Simulation summary

DFT (r2SCAN) run on rhombohedral BaRh2Cu intermetallic (R-3m) finished: maximum ρλ over the transport axes = 363 ×10⁻¹⁶ Ω m²
r2SCAN+rVV10 shifted to the HSE06 gap run on monoclinic C7H2NBr2Cl (P21/m) finished: refractive index at 589 nm at 41° to the c axis = 1.58, refractive index at 589 nm for light polarized along b = 2.04, 589 nm refractive index along an indicatrix axis inclined at 44° to a = 2.23
DFT (r2SCAN) run on hexagonal VCoIr intermetallic (P63/mmc) finished: average interband contribution to Im(ε) in the 800–2500 nm range = 39
DFT (r2SCAN) run on orthorhombic scandium iridium germanide Sc3IrGe2 (Pnma) finished: ω_p = 1.61 eV, RMS Fermi velocity = 2.35 ×10⁵ m/s, ρλ = 46.5 ×10⁻¹⁶ Ω m², minimum plasma energy ħω_p = 1.17 eV, maximum plasma frequency = 2.11 eV, ρλ product along the best axis = 30.5 ×10⁻¹⁶ Ω m²
r2SCAN+U run on NaCuCoO4 (P2/m) finished: mean net atomic charge of Na from Bader analysis = 0.89 e, mean net atomic charge of Cu from Bader analysis = 1.45 e, mean net atomic charge of Co from Bader analysis = 1.53 e, mean net atomic charge of O from Bader analysis = -0.97 e
DFT (r2SCAN) run on orthorhombic Sr3Cu2Al9 intermetallic (Immm) finished: Cu–Al nearest-neighbor distance = 2.52 angstrom, Al–Al nearest-neighbor distance = 2.70 angstrom, Sr–Al nearest-neighbor distance = 3.24 angstrom
DFT (r2SCAN) run on tetragonal Pd6GaSn intermetallic (P4/mmm) finished: volume-specific absorption cross-section σ_abs/V of a small sphere in H₂O (400–700 nm) = 13 μm²/μm³, volume-specific absorption cross-section σ_abs/V of a small sphere in H₂O (700–1350 nm) = 3.1 μm²/μm³
r2SCAN+U shifted to the HSE06 gap run on monoclinic manganese gallium molybdenum oxide MnGa2MoO6 (C2/c) finished: calculated optical absorption onset relative to E_g = 0.08 eV, direct-transition absorption onset at α = 10 × 10⁴ cm⁻¹ = 3.81 eV, linear absorption coefficient (direct transitions, 589 nm) = 2.1 per μm, ideal solar conversion efficiency of a 0.5 micron thick PV cell without phonon-assisted absorption = 14.8 %
DFT (r2SCAN) run on monoclinic Hf2CoIn intermetallic (C2/m) finished: Hf–Co nearest-neighbor distance = 2.50 angstrom, Co–In nearest-neighbor distance = 2.71 angstrom
r2SCAN+rVV10 run on orthorhombic C12H8Br2O (Ccc2) finished: rigidity modulus = 4.4 GPa, tensile modulus = 11.5 GPa, Poisson's ratio (μ) = 0.31, density = 2.01 g/cm3, modulus of hydrostatic compression = 10.1 GPa, universal anisotropic index = 1.2
r2SCAN+rVV10 run on monoclinic metatelluric acid (P21/c) finished: average volume of hydrogen atoms by Bader partitioning = 1.7 Å^3, average volume of tellurium atoms by Bader partitioning = 8.3 Å^3, average volume of oxygen atoms by Bader partitioning = 13.6 Å^3
r2SCAN+rVV10 run on trigonal mercury thallium lead arsenide HgTlPbAs (P3m1) finished: calculated electronic band gap = 0.00 eV